{"compound": "F5Li2MoO", "space_group": "Cm", "method": "vdW-DF2", "remark": "doubtful", "electron band mass [m₀]": 7.78}
{"compound": "Pb2SeSn2Te3", "space_group": "R-3m", "method": "r2SCAN+rVV10", "remark": "doubtful", "electron band mass [m₀]": 0.13}
{"compound": "BaRhSbO6", "space_group": "P312", "method": "HISS", "remark": "doubtful", "electron band mass [m₀]": 2.80}
{"compound": "AsIr4Sb3Se4", "space_group": "R3", "method": "DFT (r2SCAN)", "electron band mass [m₀]": 0.36}
{"compound": "Cd2Be3S3Se2", "space_group": "Imm2", "method": "hybrid DFT (HSE06)", "electron band mass [m₀]": 0.23}
{"compound": "Ba2CdS4Sr", "space_group": "P2/m", "method": "DFT (PBEsol)", "electron band mass [m₀]": 0.23}
{"compound": "CsI2Na", "space_group": "P4/nmm", "method": "r2SCAN+D4", "electron band mass [m₀]": 0.34}
{"compound": "Ga2Al3N5", "space_group": "Imm2", "method": "rMGGAC", "remark": "doubtful: the run may have ended in a false, metastable or unconverged electronic or spin state", "electron band mass [m₀]": 0.38}